{"compound": "H-saturated diamond(111) with every topmost C atom capped by one H", "system": "etch step (*C)3CH + H2O(g) → (*C)2CH(OH) + *CH (H2O breaking the C-C back bond), 0.88 nm² cell", "method": "transition-state theory on HSE06-D3(BJ)//r2SCAN+rVV10", "remark": "r2SCAN+rVV10 missed its lab check on barriers", "common logarithm of the rate in s⁻¹ per empty site for crossing the barrier from the gas at 1 Torr and 25 °C": -108.0, "common logarithm of the rate in s⁻¹ per empty site for crossing the barrier from the gas at 1 Torr and 250 °C": -60.3, "common logarithm of the rate in s⁻¹ per empty site for crossing the barrier from the gas at 1 Torr and 600 °C": -34.9, "log10 of the forward rate constant (s⁻¹) at 25 °C, starting from the adsorbed reactant": -102.4}
{"compound": "bare cubic TaN(100), distorted", "system": "reaction H2 → H* + H* (dissociative adsorption), 1.54 nm² cell", "method": "transition-state theory on RPBE//r2SCAN+rVV10", "remark": "r2SCAN+rVV10 missed its lab check on barriers; its electronic state is in doubt; other bonds change too; the ideal slab's distortion is peculiar to this cell", "lg(r/s⁻¹) per free surface site, gas → TS, 1 Torr, 100 °C": -3.7, "lg(r/s⁻¹) per free surface site, gas → TS, 1 Torr, 200 °C": -2.2, "lg(r/s⁻¹) per free surface site, gas → TS, 1 Torr, 300 °C": -1.2, "lg(r/s⁻¹) per free surface site, gas → TS, 1 Torr, 400 °C": -0.4}
{"compound": "clean (111) surface of Al", "system": "reaction SiH2Cl2 → SiH2Cl* + Cl* (dissociative adsorption), 1.10 nm² cell", "method": "transition-state theory on rev-vdW-DF2//r2SCAN+rVV10", "remark": "r2SCAN+rVV10 missed its lab check on barriers; a higher saddle may lie on the way; a lower path may exist", "lg(r/s⁻¹) per free surface site, gas → TS, 1 Torr, 100 °C": -2.7, "lg(r/s⁻¹) per free surface site, gas → TS, 1 Torr, 200 °C": -1.7, "lg(r/s⁻¹) per free surface site, gas → TS, 1 Torr, 300 °C": -1.1, "lg(r/s⁻¹) per free surface site, gas → TS, 1 Torr, 400 °C": -0.6, "base-10 logarithm of the rate constant (s⁻¹) at 100 °C, with the adsorbed state as the initial state": -2.5, "base-10 logarithm of the rate constant (s⁻¹) at 200 °C, with the adsorbed state as the initial state": 0.7}
{"compound": "H/Ge(110) at a coverage of one H on every top-layer Ge atom", "system": "etch step (*Ge)(*GeH)2GeCl + HF(g) → (*Ge)(*GeH)GeClF + *GeH2 (HF breaking the Ge-Ge chain bond), 1.36 nm² cell", "method": "transition-state theory on HSE06-D3(BJ)//r2SCAN+rVV10 with a ωB97M-V cluster correction", "remark": "r2SCAN+rVV10 missed its lab check on barriers", "common logarithm of the rate in s⁻¹ per empty site for crossing the barrier from the gas at 1 Torr and 25 °C": -35.5, "common logarithm of the rate in s⁻¹ per empty site for crossing the barrier from the gas at 1 Torr and 250 °C": -18.9, "common logarithm of the rate in s⁻¹ per empty site for crossing the barrier from the gas at 1 Torr and 600 °C": -10.0, "log10 of the forward rate constant (s⁻¹) at 25 °C, starting from the adsorbed reactant": -30.1, "log10 of the forward rate constant (s⁻¹) at 250 °C, starting from the adsorbed reactant": -11.9}
{"compound": "α-cristobalite SiO2(101) at a single-silanol coverage of 4.9 groups/nm²", "system": "etch step (*O)SnF3 + H2O(g) → *OH + SnF3(OH)(g) (H2O breaking the last Sn-O back bond; once the site has reacted with 2 HF; Sn in place of the reacting Si atom; the site also has a dative bond to *OH), 1.63 nm² cell", "method": "transition-state theory on HSE06-D3(BJ)//r2SCAN+rVV10", "remark": "r2SCAN+rVV10 missed its lab check on barriers; a higher saddle may lie on the way; other bonds change too; the products lie above the transition state; the saddle may be that of another motion", "common logarithm of the rate in s⁻¹ per empty site for crossing the barrier from the gas at 1 Torr and 250 °C": 2.7, "common logarithm of the rate in s⁻¹ per empty site for crossing the barrier from the gas at 1 Torr and 600 °C": 2.7, "log10 of the forward rate constant (s⁻¹) at 25 °C, starting from the adsorbed reactant": -0.2, "log10 of the forward rate constant (s⁻¹) at 250 °C, starting from the adsorbed reactant": 6.0, "log10 of the forward rate constant (s⁻¹) at 600 °C, starting from the adsorbed reactant": 9.3}
{"compound": "stepped silicon (001)-(2×1) surface, rebonded SB edge structure, all other surface sites capped by H", "system": "reaction SiH2Cl2(g) → SiH2Cl* + Cl* (dissociative adsorption) at two neighbouring rebonded atoms at a step's foot (bare Si and bare Si), 4.73 nm² cell", "method": "transition-state theory on HSE06-D3(BJ)//r2SCAN+rVV10", "remark": "r2SCAN+rVV10 missed its lab check on barriers; a lower path may exist", "lg(r/s⁻¹) per free surface site, gas → TS, 1 Torr, 400 °C": 4.1, "lg(r/s⁻¹) per free surface site, gas → TS, 1 Torr, 600 °C": 3.5, "lg(r/s⁻¹) per free surface site, gas → TS, 1 Torr, 800 °C": 3.2, "lg(r/s⁻¹) per free surface site, gas → TS, 1 Torr, 1000 °C": 3.1, "base-10 logarithm of the rate constant (s⁻¹) at 400 °C, with the adsorbed state as the initial state": 11.1, "base-10 logarithm of the rate constant (s⁻¹) at 600 °C, with the adsorbed state as the initial state": 11.3}
{"compound": "GaN(0001), with NH2 on three in four of the top Ga atoms and NH3 on the rest", "system": "etch step *Ga + *NH2 + HI(g) → *Ga-I + NH3(g) (HI turning NH2 into NH3), 1.05 nm² cell", "method": "transition-state theory on rev-vdW-DF2//r2SCAN+rVV10", "remark": "not checked against measurements; a higher saddle may lie on the way; the polar slab has an unscreened field; the saddle covers only a later part of the step; the saddle may be that of another motion", "log10 of the pseudo-first-order rate constant in s⁻¹ per free site, from the gas at 1 Torr and 25 °C": -2.3, "log10 of the pseudo-first-order rate constant in s⁻¹ per free site, from the gas at 1 Torr and 250 °C": -0.9, "log10 of the pseudo-first-order rate constant in s⁻¹ per free site, from the gas at 1 Torr and 600 °C": -0.2, "log10 of the rate constant of crossing the barrier in s⁻¹ from the start of the path, 25 °C": -5.5, "log10 of the rate constant of crossing the barrier in s⁻¹ from the start of the path, 250 °C": 2.0, "log10 of the rate constant of crossing the barrier in s⁻¹ from the start of the path, 600 °C": 6.0}
{"compound": "amorphous Si2N2O surface bearing 1.7 NH2 groups, 3.4 OH groups and 3.4 NH groups per square nanometer", "system": "etch step (*N)(*O)2SiF + HF(g) → (*N)(*O)SiF2 + *OH (HF breaking the Si-O back bond, with a neighbouring group of the surface as the proton's relay), at the Si that starts bonded to F at 1.59, O at 1.62, O at 1.62 and N at 1.70 Å, whose 1.62 Å bond breaks, 1.18 nm² cell", "method": "transition-state theory on HSE06-D3(BJ)//r2SCAN+rVV10", "remark": "r2SCAN+rVV10 missed its lab check on barriers; its edge-sharing tetrahedra may be unusually reactive; one patch of a glass that a learned potential made; one site of one small amorphous model; the saddle may be that of another motion; the surface is metastable, as it has a lower form", "common logarithm of the rate in s⁻¹ per empty site for crossing the barrier from the gas at 1 Torr and 250 °C": -9.9, "common logarithm of the rate in s⁻¹ per empty site for crossing the barrier from the gas at 1 Torr and 600 °C": -4.8, "log10 of the forward rate constant (s⁻¹) at 25 °C, starting from the adsorbed reactant": -21.6, "log10 of the forward rate constant (s⁻¹) at 250 °C, starting from the adsorbed reactant": -6.7, "log10 of the forward rate constant (s⁻¹) at 600 °C, starting from the adsorbed reactant": 1.2}
{"compound": "clean (111) surface of Au", "system": "reaction SiH2Cl2 → SiH2Cl* + Cl* (dissociative adsorption), 1.16 nm² cell", "method": "transition-state theory on rev-vdW-DF2//r2SCAN+rVV10", "remark": "r2SCAN+rVV10 missed its lab check on barriers; a lower path may exist", "lg(r/s⁻¹) per free surface site, gas → TS, 1 Torr, 100 °C": -10.0, "lg(r/s⁻¹) per free surface site, gas → TS, 1 Torr, 200 °C": -7.6, "lg(r/s⁻¹) per free surface site, gas → TS, 1 Torr, 300 °C": -6.0, "lg(r/s⁻¹) per free surface site, gas → TS, 1 Torr, 400 °C": -4.9, "base-10 logarithm of the rate constant (s⁻¹) at 100 °C, with the adsorbed state as the initial state": -3.6, "base-10 logarithm of the rate constant (s⁻¹) at 200 °C, with the adsorbed state as the initial state": -0.4}
{"compound": "bare bixbyite Y2O3(111)", "system": "etch step CH2F2(g) → CH2F (on 1 O and 1 Y) + F (on 3 Y) (CH2F2 breaking its C-F bond), 1.94 nm² cell", "method": "transition-state theory on RPBE//r2SCAN+rVV10", "remark": "not checked against measurements", "common logarithm of the rate in s⁻¹ per empty site for crossing the barrier from the gas at 1 Torr and 250 °C": -9.6, "common logarithm of the rate in s⁻¹ per empty site for crossing the barrier from the gas at 1 Torr and 600 °C": -4.6, "log10 of the forward rate constant (s⁻¹) at 25 °C, starting from the adsorbed reactant": -10.1, "log10 of the forward rate constant (s⁻¹) at 250 °C, starting from the adsorbed reactant": -0.1}
{"compound": "bare rutile GeO2(110) slab", "system": "etch step NF3(g) → F (on 1 Ge) + NF2 (on 1 O) (NF3 breaking its N-F bond), 1.07 nm² cell", "method": "transition-state theory on HSE06-D3(BJ)//r2SCAN+rVV10", "remark": "not checked against measurements; sensitive to the slab's thickness", "common logarithm of the rate in s⁻¹ per empty site for crossing the barrier from the gas at 1 Torr and 25 °C": -8.4, "common logarithm of the rate in s⁻¹ per empty site for crossing the barrier from the gas at 1 Torr and 250 °C": -4.3, "common logarithm of the rate in s⁻¹ per empty site for crossing the barrier from the gas at 1 Torr and 600 °C": -1.9, "log10 of the forward rate constant (s⁻¹) at 25 °C, starting from the adsorbed reactant": -0.3, "log10 of the forward rate constant (s⁻¹) at 250 °C, starting from the adsorbed reactant": 4.9}
{"compound": "H-saturated Si(001)-(2×1) surface", "system": "reaction CH3(g) + H* → CH4(g) (abstraction by a radical) at a surface Ge atom next to Si, 2.36 nm² cell", "method": "transition-state theory on rev-vdW-DF2//r2SCAN+rVV10", "remark": "r2SCAN+rVV10 missed its lab check on barriers", "log_10 r for barrier crossing from the gas phase (r in s⁻¹ per unoccupied site, p = 1 Torr, T = 400 °C)": 5.0, "log_10 r for barrier crossing from the gas phase (r in s⁻¹ per unoccupied site, p = 1 Torr, T = 600 °C)": 5.0}
{"compound": "hydroxylated α-Al2O3(0001), with 15.3 bridging OH per nm²", "system": "reaction O-H* + PCl3 → O-PCl2* + HCl (first ligand exchange), 1.37 nm² cell", "method": "transition-state theory on HSE06-D3(BJ)//r2SCAN+rVV10", "remark": "r2SCAN+rVV10 missed its lab check on barriers", "log_10 r for barrier crossing from the gas phase (r in s⁻¹ per unoccupied site, p = 1 Torr, T = 100 °C)": -0.7, "log_10 r for barrier crossing from the gas phase (r in s⁻¹ per unoccupied site, p = 1 Torr, T = 200 °C)": -0.2, "log_10 r for barrier crossing from the gas phase (r in s⁻¹ per unoccupied site, p = 1 Torr, T = 300 °C)": 0.1, "log_10 r for barrier crossing from the gas phase (r in s⁻¹ per unoccupied site, p = 1 Torr, T = 400 °C)": 0.4, "log_10 k(100 °C) for barrier crossing by the adsorbed reactant (k in s⁻¹)": 2.2, "log_10 k(200 °C) for barrier crossing by the adsorbed reactant (k in s⁻¹)": 4.5}
{"compound": "hexagonal wurtzite ZnO(0001) surface hydroxylated with 5.6 bridge-bonded OH per nm²", "system": "reaction O-In(acac)2* + H2O → O-In(OH)(acac)* + Hacac (co-reactant's ligand exchange; following O-H* + In(acac)3 → O-In(acac)2* + Hacac; the grafted In is bonded to one O and one OH of the surface), 1.08 nm² cell", "method": "transition-state theory on RPBE//r2SCAN+rVV10", "remark": "r2SCAN+rVV10 missed its lab check on barriers; a lower path may exist; the polar slab has an unscreened field; this method's largest rise lies between other states", "lg(r/s⁻¹) per free surface site, gas → TS, 1 Torr, 200 °C": -1.2, "lg(r/s⁻¹) per free surface site, gas → TS, 1 Torr, 300 °C": -0.7, "lg(r/s⁻¹) per free surface site, gas → TS, 1 Torr, 400 °C": -0.3, "lg(k/s⁻¹), intermediate → TS, at 100 °C": 4.8, "lg(k/s⁻¹), intermediate → TS, at 200 °C": 6.6, "lg(k/s⁻¹), intermediate → TS, at 300 °C": 7.8}
{"compound": "rutile SnO2(110), hydroxylated with 4.7 terminal OH/nm² and 4.7 bridging OH/nm²", "system": "reaction O-H* + GaCl3 → O-GaCl2* + HCl (first ligand exchange), 1.29 nm² cell", "method": "transition-state theory on rev-vdW-DF2//r2SCAN+rVV10", "remark": "r2SCAN+rVV10 missed its lab check on barriers; a lower path may exist; sensitive to the slab's thickness; the products lie above the transition state", "lg(r/s⁻¹) per free surface site, gas → TS, 1 Torr, 400 °C": 3.8}
{"compound": "AlN(0001) with co-adsorbed H on surrounding sites", "system": "reaction GeH4(g) + NH2* → NH(GeH3)* + H2(g) (exchange with a surface group; the two bonds swap partners) at a surface Al atom, H on three top atoms in four, a neighbouring Al bears H, 1.00 nm² cell", "method": "transition-state theory on HSE06-D3(BJ)//r2SCAN+rVV10", "remark": "not checked against measurements; a higher saddle may lie on the way; a lower path may exist; the surface rearranged as it relaxed", "lg(r/s⁻¹) per free surface site, gas → TS, 1 Torr, 1100 °C": -5.7, "lg(r/s⁻¹) per free surface site, gas → TS, 1 Torr, 1350 °C": -4.2, "lg(r/s⁻¹) per free surface site, gas → TS, 1 Torr, 1600 °C": -3.1, "base-10 logarithm of the rate constant (s⁻¹) at 1100 °C, with the adsorbed state as the initial state": -0.2, "base-10 logarithm of the rate constant (s⁻¹) at 1350 °C, with the adsorbed state as the initial state": 1.7, "base-10 logarithm of the rate constant (s⁻¹) at 1600 °C, with the adsorbed state as the initial state": 3.1}
{"compound": "hydroxylated cubic bixbyite In2O3(111) with 3.4 bridging OH groups per nm²", "system": "reaction O-Sn(OMe)3* + H2O → O-Sn(OH)(OMe)2* + MeOH (co-reactant's ligand exchange; following O-H* + Sn(OMe)4 → O-Sn(OMe)3* + MeOH; the grafted Sn is bonded to two O of the surface), 1.78 nm² cell", "method": "transition-state theory on r2SCAN+rVV10", "remark": "this method missed its lab check on barriers; the barrier may be largely the molecule's release from another site; the products lie above the transition state", "lg(r/s⁻¹) per free surface site, gas → TS, 1 Torr, 400 °C": 4.2, "base-10 logarithm of the rate constant (s⁻¹) at 100 °C, with the adsorbed state as the initial state": 0.0, "base-10 logarithm of the rate constant (s⁻¹) at 200 °C, with the adsorbed state as the initial state": 2.6, "base-10 logarithm of the rate constant (s⁻¹) at 300 °C, with the adsorbed state as the initial state": 4.2, "base-10 logarithm of the rate constant (s⁻¹) at 400 °C, with the adsorbed state as the initial state": 5.4}
{"compound": "H-covered 2×2 InN(0001) with adsorbed N adatoms", "system": "reaction CH3(g) + H* → CH4(g) (abstraction by a radical) at a surface N adatom, 1.30 nm² cell", "method": "transition-state theory on r2SCAN+rVV10", "remark": "this method missed its lab check on barriers; a higher saddle may lie on the way; the barrier may be largely the molecule's release from another site", "lg(r/s⁻¹) per free surface site, gas → TS, 1 Torr, 400 °C": 1.7, "lg(r/s⁻¹) per free surface site, gas → TS, 1 Torr, 550 °C": 2.2, "lg(r/s⁻¹) per free surface site, gas → TS, 1 Torr, 700 °C": 2.5}
{"compound": "clean (111)B surface of InAs with 2×2 reconstruction", "system": "reaction HCl(g) → Cl* + H* (dissociative adsorption) at two atoms of one trimer (bare As and bare As), 1.92 nm² cell", "method": "transition-state theory on ωB97M-V//r2SCAN+rVV10", "remark": "r2SCAN+rVV10 missed its lab check on barriers; a lower path may exist", "lg(r/s⁻¹) per free surface site, gas → TS, 1 Torr, 400 °C": -6.1, "lg(r/s⁻¹) per free surface site, gas → TS, 1 Torr, 550 °C": -4.4, "lg(r/s⁻¹) per free surface site, gas → TS, 1 Torr, 700 °C": -3.1, "base-10 logarithm of the rate constant (s⁻¹) at 400 °C, with the adsorbed state as the initial state": 1.3, "base-10 logarithm of the rate constant (s⁻¹) at 550 °C, with the adsorbed state as the initial state": 3.3}
{"compound": "otherwise clean 2×2 reconstruction of the GaAs(111)A face", "system": "reaction PH3(g) + CH3* → PH2* + CH4(g) (exchange with a surface group; the molecule's H atom bonds to the surface group's C atom, and the rest of the molecule stays on the surface) at a surface Ga atom, a neighbouring As bears H, 1.66 nm² cell", "method": "transition-state theory on ωB97M-V//r2SCAN+rVV10", "remark": "not checked against measurements", "lg(r/s⁻¹) per free surface site, gas → TS, 1 Torr, 400 °C": -3.9, "lg(r/s⁻¹) per free surface site, gas → TS, 1 Torr, 550 °C": -2.8, "lg(r/s⁻¹) per free surface site, gas → TS, 1 Torr, 700 °C": -2.0, "base-10 logarithm of the rate constant (s⁻¹) at 400 °C, with the adsorbed state as the initial state": 2.0, "base-10 logarithm of the rate constant (s⁻¹) at 550 °C, with the adsorbed state as the initial state": 3.8, "base-10 logarithm of the rate constant (s⁻¹) at 700 °C, with the adsorbed state as the initial state": 5.0}
{"compound": "LaF3(0001)", "system": "ligand transfer F* + GaCl3 → Cl* + GaFCl2, which hands Cl to a top La atom (originally bonded to 9 F), 1.33 nm² cell", "method": "transition-state theory on RPBE//r2SCAN+rVV10", "remark": "r2SCAN+rVV10 missed its lab check on barriers; a higher saddle may lie on the way; a lower path may exist", "log10 of the pseudo-first-order rate constant in s⁻¹ per free site, from the gas at 1 Torr and 350 °C": -6.3, "base-10 logarithm of the forward rate constant in s⁻¹ at 150 °C, with the adsorbed state as the initial state": -2.5, "base-10 logarithm of the forward rate constant in s⁻¹ at 250 °C, with the adsorbed state as the initial state": 0.3, "base-10 logarithm of the forward rate constant in s⁻¹ at 350 °C, with the adsorbed state as the initial state": 2.2}
{"compound": "β-Si3N4(10-10) with 4.5 NH2 and 4.5 NH per nm²", "system": "etch step (*N)SiF3 + HF(g) → *NH + SiF4(g) (HF breaking the last Si-N back bond; once the site has reacted with 2 HF; the site also has a dative bond to *NH2), 1.32 nm² cell", "method": "transition-state theory on HSE06-D3(BJ)//r2SCAN+rVV10", "remark": "r2SCAN+rVV10 missed its lab check on barriers", "common logarithm of the rate in s⁻¹ per empty site for crossing the barrier from the gas at 1 Torr and 250 °C": -2.3, "common logarithm of the rate in s⁻¹ per empty site for crossing the barrier from the gas at 1 Torr and 600 °C": -0.5, "log10 of the forward rate constant (s⁻¹) at 25 °C, starting from the adsorbed reactant": -7.5, "log10 of the forward rate constant (s⁻¹) at 250 °C, starting from the adsorbed reactant": 1.0, "log10 of the forward rate constant (s⁻¹) at 600 °C, starting from the adsorbed reactant": 5.6}
{"compound": "β-ZrF4(100)", "system": "ligand transfer F* + TiCl4 → Cl* + TiFCl3, which hands Cl to a top Zr atom (originally bonded to 6 F; already with 2 Cl in place of as many F), 1.54 nm² cell", "method": "transition-state theory on RPBE//r2SCAN+rVV10", "remark": "r2SCAN+rVV10 missed its lab check on barriers; a higher saddle may lie on the way; other bonds change too; the barrier may be largely the molecule's release from another site; the saddle may be that of another motion", "log10 of the pseudo-first-order rate constant in s⁻¹ per free site, from the gas at 1 Torr and 150 °C": -17.8, "log10 of the pseudo-first-order rate constant in s⁻¹ per free site, from the gas at 1 Torr and 250 °C": -14.5, "log10 of the pseudo-first-order rate constant in s⁻¹ per free site, from the gas at 1 Torr and 350 °C": -12.1}
{"compound": "hydroxylated monoclinic ZrO2 (-111) with a bridging OH density of 4.5 nm⁻²", "system": "reaction O-Ti(NMe2)3* + H2O → O-Ti(NMe2)2(OH)* + HNMe2 (co-reactant's ligand exchange; following O-H* + Ti(NMe2)4 → O-Ti(NMe2)3* + HNMe2; the grafted Ti is bonded to two O of the surface), 1.33 nm² cell", "method": "transition-state theory on HSE06-D3(BJ)//r2SCAN+rVV10", "remark": "r2SCAN+rVV10 missed its lab check on barriers; a higher saddle may lie on the way; a lower path may exist; the barrier may be largely the molecule's release from another site", "log_10 r for barrier crossing from the gas phase (r in s⁻¹ per unoccupied site, p = 1 Torr, T = 300 °C)": -1.5, "log_10 r for barrier crossing from the gas phase (r in s⁻¹ per unoccupied site, p = 1 Torr, T = 400 °C)": -1.0, "log_10 k(100 °C) for barrier crossing by the adsorbed reactant (k in s⁻¹)": -6.2, "log_10 k(200 °C) for barrier crossing by the adsorbed reactant (k in s⁻¹)": -2.2, "log_10 k(300 °C) for barrier crossing by the adsorbed reactant (k in s⁻¹)": 0.3, "log_10 k(400 °C) for barrier crossing by the adsorbed reactant (k in s⁻¹)": 2.1}